Compound & Space group & Case & Theory & Mean density of states in a window of roughly ±0.4 eV centred on E$_{F}$ [states/eV per atom] \\
\hline
Pt3In2 & P63/mmc & Bi substituting for In (site 3 of 3), 1 in 16 & HSE06 & 0.189 \\
AlB2-type B$_{2}$Y & - & - & HSE12 & 0.223 \\